formula  symmetry  functional  density [g/cm³]  energy above competing phases [meV/atom]  cohesive energy [eV/atom]
TaScO4  C2/m, No. 12  r²SCAN  5.84  53  7.32